formula  case  theory  remark  nuclear quadrupole coupling constant C_Q of ⁶⁷Zn [MHz]  electric-field-gradient (EFG) asymmetry η
amorphous indium-zinc oxide (1:3 In:Zn)  Zn atom (with a share of the trapped electrons; neighbours O at 1.98, 2.03 and 2.08 Å; nearest metal Zn at 2.49 Å; 2.49 Å from the defect) at interstitial H (charge -1; as a hydroxyl; nearest metals Zn at 2.2 Å, Zn at 2.4 Å, Zn at 2.5 Å, Zn at 2.5 Å and Zn at 2.6 Å)  HSE06 on r2SCAN geometries  such values missed their lab check; a learned potential made the glass; it may ionize in a larger cell; metals trap two of the electrons, and in HSE06 such forms are almost never as stable as charge +1  32.2  0.28
amorphous indium-zinc oxide (1:5 In:Zn)  Zn atom (bonded to 4 O; 2.54 Å from the defect) at interstitial H (charge +1; as a hydroxyl; nearest metals Zn at 2.3 Å, Zn at 2.4 Å, Zn at 2.5 Å, Zn at 2.5 Å and Zn at 2.8 Å)  r²SCAN  such values missed their lab check; a learned potential made the glass  19.9  0.48